Computed values

Y6C3Se2S (No. 12), (001) in-plane biaxial strain of +1% / r2SCAN meta-GGA / volume: 20.1 A^3/atom
ordered Mg0.5Cd0.5Te (No. 115), (001) in-plane biaxial strain of +2.4% / HSE06 hybrid DFT / volume: 35.0 A^3/atom